Calculated properties

Crystal	Space group	Case	Theory	Result	expt.
Be2PCl	Cc	-	r2SCAN meta-GGA	magnetic moment per atom 0.00 μ_B/atom	-
BeB2S4	Pc, monoclinic	-	r2SCAN meta-GGA	G 74 GPa; Young's modulus E 174 GPa	-
BaSr2O2(O2)	I4/mmm, tetragonal	-	HSE06 hybrid DFT	magnetic moment per atom 0.00 μ_B/atom	-
NaNbSe2	P63/mmc	-	r2SCAN+rVV10	G 47 GPa; Young's modulus E 115 GPa	-
SnS (tin(II) sulfide)	P2_13, cubic	-	r2SCAN+rVV10	theoretical density 4.72 g/cm³; E_hull (compound itself excluded from the hull) 52 meV per atom; E_coh per atom 3.74 eV per atom	SnS (Pnma): cohesive energy = 682 kJ/mol (heats of formation); SnS (herzenbergite, Pnma): density = 5.2 g/cm³ (from X-ray cell)
CuAsTe	C2/c, monoclinic	temperature: 600, bands: hse06, carriers: electrons, doping: 19	AMSET without the carriers' screening of phonons (r2SCAN's bands fitted to HSE06's, with spin-orbit coupling)	inverse electron lifetime due to polar phonons in the impurity-free crystal at 600 K 10.5 per ps; thermoelectric power from AMSET for 10¹⁹ electrons/cm³ at 600 K -271 μV/K	-
Li2PdCuH6	Fm-3m, cubic	-	DFT (PBEsol)	V/N 7.9 Å³/atom	-
Mg31CoO32	R-3m	-	r2SCAN+U	theoretical density 3.69 g/cm³; E_hull (compound itself excluded from the hull) 1 meV per atom	-
chalcopyrite zinc silicon arsenide	-	-	r2SCAN+rVV10	calculated Kane energy at the minimum direct band gap 0.00 eV	-
La2BeO4	Pnma, orthorhombic	-	r2SCAN, of the electrons alone, at long wavelengths	double refraction 0.085; RI 1.965	-
LiCuTe	F-43m	-	r2SCAN meta-GGA	calculated band-gap energy 1.53 eV	-
Be9S10	C2, monoclinic	temperature: 300	Boltzmann equation in PET-MAD, on a structure that the potential relaxed and DFT didn't	relative weight of the Wigner coherence term in κ_lat at 300 K (BTE with an ML interatomic potential) 0.62 %; MLIP-BTE ratio of four-phonon to total scattering for heat-conducting modes at T = 300 K 4.8 %; phonon MFP at 50% of cumulative κL at 300 K from the Boltzmann transport equation with an MLIP 119.3 nm; 300 K lattice thermal conductivity (LTC) along a from the Peierls–Boltzmann equation using a machine-learned potential 67.54 W/m-K; lattice thermal conductivity κb at 300 K from BTE calculations with an ML potential 69.99 W/m-K; c-axis κ_lat at 300 K from Boltzmann transport with a machine-learned force field 38.57 W/m-K	-